First-principles data

Q: What does rev-vdW-DF2//r2SCAN+rVV10 give for the etch step (*Ge)2SiF2 + HF(g) → (*Ge)SiF3 + *GeH (HF breaking the Si-Ge back bond; once the site has reacted with 1 HF) on Si$_{0.5}$Ge$_{0.5}$(100)-(2×1), with one H on each dimer atom (Si site with initial d(Si–F) = 1.60, 1.60 Å and d(Si–Ge) = 2.37, 2.37 Å, 1.22 nm² supercell) (remark: not checked against measurements; one random arrangement of the alloy)?
A: The ΔE$_{ads}$ before reaction (negative if bound) is -0.24 eV and the reaction energy relative to the separated reactants is -0.97 eV.

Task: estimate the HSE06-D3(BJ)//r2SCAN+rVV10 with a ωB97M-V cluster correction result for the etch step (*Si)SiI3 + H(g) → *Si• + SiHI3(g) (H• breaking the last Si-Si back bond) on Si(111), with one H on each top Si atom (1.15 nm² cell) (remark: not checked against measurements).
Answer: ΔE$_{ads}$ before reaction (negative if bound) 0.05 eV, reaction energy from the separated reactants to the separated products -0.56 eV, reaction energy with products still adsorbed, relative to the separated reactants -1.17 eV and desorption energy of the product molecule 0.61 eV

Q: What does r2SCAN+rVV10 give for the reaction O-Sn(NMe2)3* + H → O-Sn(NMe2)2* + HNMe2 (ligand's removal by a hydrogen atom; following O-H* + Sn(NMe2)4 → O-Sn(NMe2)3* + HNMe2; the grafted Sn is bonded to one O of the surface) on α-cristobalite SiO$_2$(101) with 4.9 single Si-OH groups per nm² (slab model with a 1.63 nm² lateral cell) (remark: not checked against measurements; the surface has already gained unpaired spins)?
A: The adsorption energy of the reactant before it reacts (negative values mean binding) is -1.09 eV.

Q: What does ωB97M-V//r2SCAN+rVV10 give for the reaction H(g) + CH3* → CH2* + H2(g) (abstraction by a radical) at a surface Si atom at a step's edge on stepped 4H-SiC(000-1) surface with bilayer steps, H-terminated except at the reaction site (H bonded to a neighbouring Si, A = 2.62 nm² per cell) (remark: not checked against measurements)?
A: The adsorption energy of the reactant before it reacts (negative values mean binding) is 0.04 eV, the reaction energy from separated reactants to separated products is -0.13 eV, the energy change from separated reactants to products still adsorbed on the surface is -0.19 eV and the desorption energy E$_{des}$ (gaseous product) is 0.05 eV.

Q: What does rev-vdW-DF2//r2SCAN+rVV10 give for the reaction MoO2Cl2 → MoO2Cl* + Cl* (dissociative adsorption) on bare bixbyite In2O3(111) (slab model with a 1.78 nm² lateral cell) (remark: not checked against measurements)?
A: The adsorption energy of the reactant before it reacts (negative values mean binding) is -1.44 eV, the reaction energy from separated reactants to product is -2.27 eV and the best-site reaction energy, separated reactants to product (best of the sites found) is -2.55 eV.

Task: estimate the r2SCAN+rVV10 result for the reaction NH3(g) + CH3* → NH2* + CH4(g) (exchange with a surface group; the molecule's H atom bonds to the surface group's C atom, and the rest of the molecule stays on the surface) at a surface Ga atom on (0001)-oriented GaN with +1.5% in-plane lattice strain and an otherwise H-covered surface (fractional H surface coverage 0.75, Ga-H at a neighbouring site, slab supercell with 1.08 nm² surface area per side) (remark: not checked against measurements).
Answer: adsorption energy of the reactant before it reacts (negative values mean binding) -1.95 eV, reaction energy from separated reactants to separated products -0.68 eV, energy change from separated reactants to products still adsorbed on the surface -0.69 eV and desorption energy E$_{des}$ (gaseous product) 0.02 eV

Task: estimate the r2SCAN+rVV10 result for the reaction O-GaEt2* + H2O → O-GaEt(OH)* + C2H6 (co-reactant's ligand exchange; following O-H* + GaEt3 → O-GaEt2* + C2H6; the grafted Ga is bonded to one O and one OH of the surface) on hydroxylated β-Ga$_2$O$_3$ substrate, (010) face, OH site density 5.8 nm^-2 (terminal) and 5.8 nm^-2 (bridging) (slab model with a 1.37 nm² lateral cell) (remark: not checked against measurements).
Answer: adsorption energy of the reactant before it reacts (negative values mean binding) -0.93 eV, reaction energy from separated reactants to separated products -1.19 eV, ΔE$_{rxn}$ from the separated reactants to the separated products, at the most favourable site found -1.78 eV, energy change from separated reactants to products still adsorbed on the surface -1.38 eV and desorption energy E$_{des}$ (gaseous product) 0.19 eV

Task: estimate the rev-vdW-DF2//r2SCAN+rVV10 result for the etch step *NH + HBr(g) → Br (on 1 Si) + *NH-H (HBr splitting its H-Br bond; once the site has reacted with 1 HBr) on bare β-Si3N4(10-10) (1.32 nm² cell) (remark: not checked against measurements).
Answer: ΔE$_{ads}$ prior to reaction (< 0 when bound) -0.47 eV

Task: estimate the RPBE//r2SCAN+rVV10 result for the reaction SiMe3(NMe2) → SiMe3* + NMe2* (dissociative adsorption) on unpassivated monoclinic ZrO$_2$(-111) surface (slab model with a 1.33 nm² lateral cell) (remark: not checked against measurements).
Answer: adsorption energy of the reactant before it reacts (negative values mean binding) 0.30 eV, reaction energy from separated reactants to product 1.07 eV and best-site reaction energy, separated reactants to product (best of the sites found) 0.31 eV

Task: estimate the ωB97M-V//r2SCAN+rVV10 result for the ligand transfer F* + TiCl4 → Cl* + TiFCl3, which hands Cl to a top Al atom (originally bonded to 5 F) on five-coordinate site of α-AlF$_3$(01-12) (periodic surface cell, 1.92 nm² in area) (remark: not checked against measurements).
Answer: ΔE$_{ads}$ before reaction (negative if bound) -1.55 eV and reaction energy with products still adsorbed, relative to the separated reactants -0.49 eV

Q: What does ωB97M-V//r2SCAN+rVV10 give for the reaction O-H* + Ta(NMe2)5 → O-Ta(NMe2)4* + HNMe2 (first ligand exchange) on amorphous HfO$_2$ with an areal OH density of 6.7 groups/nm² (slab model with a 1.19 nm² lateral cell) (remark: not checked against measurements; a more strongly bound state lies off this path; one patch of a glass that a learned potential made)?
A: The adsorption energy of the reactant before it reacts (negative values mean binding) is -1.35 eV.

Q: What does HSE06-D3(BJ)//r2SCAN+rVV10 give for the ligand transfer O* + SiF4 → O-SiF3* + F*, which hands F to a top Mo atom (originally bonded to 6 O) on bare (010) face of alpha-phase MoO$_3$ (periodic surface cell, 1.29 nm² in area) (remark: not checked against measurements; the slab may be too thin)?
A: The ΔE$_{ads}$ before reaction (negative if bound) is -0.25 eV and the reaction energy relative to the separated reactants is 0.75 eV.

Q: What does rev-vdW-DF2//r2SCAN+rVV10 give for the reaction PH3(g) + H* → PH2* + H2(g) (exchange with a surface group; the two bonds swap partners) at a surface Ge atom on (110) face of germanium capped with hydrogen atoms (slab model with a 1.36 nm² lateral cell) (remark: not checked against measurements)?
A: The adsorption energy of the reactant before it reacts (negative values mean binding) is -0.15 eV, the reaction energy from separated reactants to separated products is -0.33 eV, the energy change from separated reactants to products still adsorbed on the surface is -0.37 eV and the desorption energy E$_{des}$ (gaseous product) is 0.04 eV.

Task: estimate the HSE06-D3(BJ)//r2SCAN+rVV10 result for the etch step (*NH)2(*O)SiF + HF(g) → (*NH)(*O)SiF2 + *NH2 (HF breaking the Si-N back bond) on a-Si$_2$N$_2$O with coverages of 1.7 nm⁻² for NH$_2$, 3.4 nm⁻² for OH and 3.4 nm⁻² for NH (initial-state bond distances at the Si site: 1.59 Å to F, 1.64 Å to O, 1.69 and 1.71 Å to N, with the 1.71 Å bond breaking, surface cell of 1.18 nm²) (remark: not checked against measurements; one patch of a glass that a learned potential made; one site of one small amorphous model; the surface is metastable, as it has a lower form).
Answer: ΔE$_{ads}$ prior to reaction (< 0 when bound) -0.61 eV

Task: estimate the r2SCAN+rVV10 result for the ligand transfer O* + SiF4 → O-SiF3* + F*, which hands F to a top Al atom (originally bonded to 3 O) on bare (0001) face of alpha-phase Al$_2$O$_3$ (periodic surface cell, 1.37 nm² in area) (remark: not checked against measurements).
Answer: ΔE$_{ads}$ before reaction (negative if bound) -2.30 eV and reaction energy relative to the separated reactants -3.29 eV

Q: What does RPBE//r2SCAN+rVV10 give for the ligand transfer O* + SOCl2 → O-SOCl* + Cl*, which hands Cl to a top Ti atom (originally bonded to 5 O) on clean rutile TiO$_2$(110) surface (periodic surface cell, 1.15 nm² in area) (remark: not checked against measurements; sensitive to the slab's thickness)?
A: The ΔE$_{ads}$ before reaction (negative if bound) is 0.29 eV and the reaction energy relative to the separated reactants is -0.41 eV.

Q: What does rev-vdW-DF2//r2SCAN+rVV10 give for the ligand transfer F* + SiCl(CH3)3 → Cl* + SiF(CH3)3, which hands Cl to a top Zn atom (originally bonded to 4 F and 1 O) on F-terminated wurtzite ZnO(10-10) with 11.9 F/nm² (periodic surface cell, 1.34 nm² in area) (remark: not checked against measurements; the surface is metastable, as it has a lower form)?
A: The ΔE$_{ads}$ before reaction (negative if bound) is -0.50 eV, the reaction energy from the separated reactants to the separated products is -0.89 eV, the reaction energy with products still adsorbed, relative to the separated reactants is -0.89 eV and the desorption energy of the product molecule is 0.01 eV.

Q: What does r2SCAN+rVV10 give for the reaction Si2H6(g) → Si2H5* + H* (dissociative adsorption; Si2H5 goes to the Ga atom and H to the Si atom) at the two atoms of one dimer (bare Si and bare Ga) on adsorbate-free Si(001)-(2×1) (slab model with a 2.36 nm² lateral cell) (remark: not checked against measurements)?
A: The adsorption energy of the reactant before it reacts (negative values mean binding) is -0.57 eV and the best-site reaction energy, separated reactants to product (best of the sites found) is -1.90 eV.